Calculated properties

Within DFT (PBEsol), AlGaNa2O4 (C2/m) is found to have a Debye temperature from elastic wave velocities of 687.0 K. KBi2 (Fd-3m) (+1.2% biaxial strain in the (001) plane) was studied in DFT (r2SCAN) (remark: doubtful), where its density of states within about 0.2 eV of the Fermi energy equals 0.597 states/eV per atom.